A surface Hf atom (bonded to 4 O and 2 F, and to Br of the adsorbate; 1.1 Å below the adsorbate-free surface's top heavy atom) beside intact adsorbed HBr on fluorinated monoclinic HfO2(001), with 7.6 bridging F per nm² (coverage 0.95 per nm²) was studied in HSE06 ΔSCF on r2SCAN+rVV10 geometries (remark: its lab check passed, but had no case like this; one of several forms of this termination; the surface is metastable, as it has a lower form; at best metastable, as a reacted form is lower; less sure for a transition metal in a compound), where its core-level Hf 4f7/2 binding-energy shift (relative to the substrate's own line) equals 0.20 eV.

Within PBEsol on rescaled r2SCAN geometries, (101) cleavage of tetragonal ZrAl$_{3}$ (I4/mmm, No. 139) (D023 structure, with a stepped cut in a cell of 8.00 × 9.06 Å at 77°) (remark: not checked against measurements) is found to have a relaxed work of separation (both faces together, for the lowest structure found in r2SCAN) of 3.77 J/m².

The ligand transfer F* + Al(C2H5)3 → C2H5* + AlF(C2H5)2, which hands C2H5 to a top Al atom (originally bonded to 5 F) on five-coordinate site of α-AlF$_{3}$(01$\bar{1}$2) (1.92 nm² supercell) was studied in rev-vdW-DF2//r2SCAN+rVV10 (remark: not checked against measurements; the product has a lower form), where its reaction energy (from the most strongly bound state found to the separated products) equals 3.06 eV.

Within ωB97M-V/SMD//B3LYP-D4 with 12 explicit outer waters, the [WF$_{3}$(OH)$_{3}$]²⁻ anion in water (octahedral, S = 1) is found to have a total intrinsic atomic orbital charge on the outer waters of -0.54 e.

an N vacancy near the Si$_{3}$N$_{4}$/GaN interface, polar faces of GaN (0.8 Å inside GaN from its N-polar (000$\bar{1}$) interface with Si$_{3}$N$_{4}$ (interface 2), bonded to 3 Ga and 1 Si) was studied in TASK (remark: one site in one model; not converged with the cell's size; the same calculation in HSE06 missed its lab check), where its effective correlation energy U (charge 0) equals -0.57 eV, its effective correlation energy U (charge -1) equals 1.02 eV and its effective correlation energy U (charge -2) equals 0.17 eV.

Within rev-vdW-DF2, SiH(CH$_{3}$)$_{3}$(ads) → Si(CH$_{3}$)$_{3}$(ads) + H(ads) on Mo(110) at a F precoverage of 10.7 nm⁻² (supercell area of 1.12 nm²) (remark: this method missed its lab check on clean surfaces' barriers; the layer rearranges into a higher form than its reference, and a lower one may exist; the layer has a lower arrangement that the search missed) is found to have an activation barrier from the adsorbed reactant of 0.20 eV.

Within r²SCAN, an O atom (bonded to 2 Ga and 2 Zn; to 2 Ga and 1 Zn without the defect; 3.09 Å from the defect) at interstitial H (charge -1; as a hydroxyl; nearest metals Ga at 2.3 Å, Zn at 2.6 Å, Zn at 2.7 Å, Ga at 2.7 Å and Ga at 3.4 Å) in amorphous Ga-Zn oxide (Ga:Zn = 1:5) (remark: such values missed their lab check; a learned potential made the glass; metals trap two of the electrons, and in HSE06 such forms are almost never as stable as charge +1; the sign means little, as η is near 1) is found to have a quadrupole coupling C_Q of ¹⁷O of 4.16 MHz and a field-gradient asymmetry η of 0.92.

Chromium at the zinc position in cubic ZnS (most stable geometry for each charge state) was studied in r²SCAN (remark: not checked against measurements), where its isotropic principal value of the elastic dipole (positive if it expands the crystal) (charge -1, Fermi level at the valence band top) equals 1.5 eV.

Within PBEsol on rescaled r2SCAN geometries, a freestanding 1.12-nm-thick (10$\bar{1}$0)-oriented thin film of hexagonal MoP (P$\bar{6}$m2, No. 187) (8 atomic layers thick, different top and bottom surfaces, ordered adsorption of O (9.7 atoms/nm²) on the P-terminated top only, conduction along [0001] at 300 K) (remark: not checked against measurements) is found to have a ballistic conductance per width (Fermi level shifted by -0.2 eV) of 7.75 G₀/nm, a ballistic conductance per width (Fermi level shifted by -0.1 eV) of 7.52 G₀/nm, a ballistic conductance per width (Fermi level shifted by +0.1 eV) of 7.28 G₀/nm and a ballistic conductance per width (Fermi level shifted by +0.2 eV) of 6.88 G₀/nm.

An O atom (bonded to 1 In, 2 Ga and 1 Zn; 2.83 Å from the defect) at an O vacancy holding two H (charge 0; as two H on metals; the missing O was bonded to 2 Ga and 1 Zn; nearest metals Ga at 1.8 Å, Ga at 1.9 Å, Zn at 2.5 Å, Ga at 2.6 Å and Zn at 3.2 Å) in amorphous indium gallium zinc oxide with an atomic ratio of In:Ga:Zn = 1:3:6 was studied in r²SCAN (remark: such values missed their lab check; a learned potential made the glass; the sign means little, as η is near 1), where its quadrupole coupling C_Q of ¹⁷O equals -4.19 MHz and its field-gradient asymmetry η equals 0.95.

One P atom captured by the Al monovacancy in tetragonal NbAl$_{3}$ (I4/mmm, No. 139) (energetically most favorable Al site) was studied in RPBE on rescaled r2SCAN geometries (remark: not checked against measurements; includes the vacancy's move to another kind of site), where its log10 of the vacancies per host atom needed to trap half of the P (100 °C) equals -70.6, its log10 of the vacancies per host atom needed to trap half of the P (400 °C) equals -39.4 and its log10 of the vacancies per host atom needed to trap half of the P (800 °C) equals -24.9.

Within PBEsol on HSE06 geometries, a nitrogen antisite on the boron site complexed with a nitrogen antisite on the boron site in h-BN (at the measured lattice, charge -1, spin 1/2, about C1 symmetry, nucleus: N with 2 B at 1.42 to 1.44 Å and 1 N at 1.46 Å, 4.13 Å from the atom with the most spin) (remark: a lower, rearranged state exists) is found to have an isotropic ¹⁴N hyperfine coupling a of 11.0 MHz, an axial ¹⁴N hyperfine coupling b (A∥ = a + 2b) of 0.88 MHz, a quadrupole coupling eQVzz/h of ¹⁴N of 4.14 MHz and a net spin on the atom (in its Voronoi cell) of 0.017 electrons.